When a surface F atom (bonded to 2 Hf; 1.1 Å below the adsorbate-free surface's top heavy atom; one of 2 alike) beside intact adsorbed SiMe3Cl on fluorinated monoclinic HfO2(-111) with a surface F density of 18.3 × 10¹⁴ cm⁻² (coverage 0.76 per nm²) is calculated with r²SCAN on r²SCAN+rVV10 geometries (remark: the surface is metastable, as it has a lower form; a bond of the surface opens), the ground-state partial charge on F from Bader analysis is -0.72 e, the Bader charge on core-ionised F, counting the hole's positive charge is 0.00 e and the spread of initial-state F 1s binding-energy shifts over like sites (maximum minus minimum) is 0.48 eV.
We ran r²SCAN on r²SCAN+rVV10 geometries on an F atom (bonded to Si of the surface) of reacted WF6 (split into CH3F5W (with CH3 from the slab, with no bond to the surface) and F (on Si)) on CH3-capped (101) facet of SiO2 in the α-cristobalite phase with 4.9 Si–CH3 bonds per nm² (coverage 0.61 per nm²) (remark: other products may be lower) and found that its ground-state partial charge on F from Bader analysis is -0.85 e, its Bader charge on core-ionised F, counting the hole's positive charge is -0.04 e and its Bader electrons gained by the adsorbate upon core-hole creation (overestimates the charge transfer) is 0.15.
When an F atom (bonded to Br; accepting 2 H bonds from O; one of 3 alike) of intact adsorbed BrF3 on hydroxylated α-Al2O3(0001) termination with 15.3 μ-OH/nm² (coverage 0.73 per nm²) is calculated with r²SCAN on r²SCAN+rVV10 geometries (remark: less sure, as electrons probably drifted into a level that the hole pulls down), the Bader charge on core-ionised F, counting the hole's positive charge is 0.03 e and the Bader electrons gained by the adsorbate upon core-hole creation (overestimates the charge transfer) is 0.23.